Sc2SnTe4 (space group No. 166) (carriers: holes, per-atom: 0.05) was studied in r2SCAN, where its superconducting temperature with 0.05 holes per atom in r2SCAN equals 0.0 K, its superconducting temperature by anisotropic theory with 0.05 holes per atom in r2SCAN equals 0.0 K, its electron-phonon coupling λ with 0.05 holes per atom in r2SCAN equals 0.118 and its logarithmic mean energy of the phonons that couple with 0.05 holes per atom in r2SCAN equals 10.8 meV.
CdIn2P4Sn (space group No. 121) (carriers: holes, per-atom: 0.05) was studied in r2SCAN, where its superconducting temperature with 0.05 holes per atom in r2SCAN equals 0.0 K, its superconducting temperature by anisotropic theory with 0.05 holes per atom in r2SCAN equals 0.0 K, its electron-phonon coupling λ with 0.05 holes per atom in r2SCAN equals 0.182 and its logarithmic mean energy of the phonons that couple with 0.05 holes per atom in r2SCAN equals 13.9 meV.
AsLaP (space group No. 14) (carriers: holes, per-atom: 0.05) was studied in r2SCAN, where its superconducting temperature with 0.05 holes per atom in r2SCAN equals 4.1 K, its superconducting temperature by anisotropic theory with 0.05 holes per atom in r2SCAN equals 4.2 K, its electron-phonon coupling λ with 0.05 holes per atom in r2SCAN equals 0.60 and its logarithmic mean energy of the phonons that couple with 0.05 holes per atom in r2SCAN equals 16.8 meV.
AgCuSiTe4Zn (space group No. 82) (carriers: holes, per-atom: 0.05) was studied in r2SCAN, where its superconducting temperature with 0.05 holes per atom in r2SCAN equals 0.0 K, its superconducting temperature by anisotropic theory with 0.05 holes per atom in r2SCAN equals 0.0 K, its electron-phonon coupling λ with 0.05 holes per atom in r2SCAN equals 0.19 and its logarithmic mean energy of the phonons that couple with 0.05 holes per atom in r2SCAN equals 9.8 meV.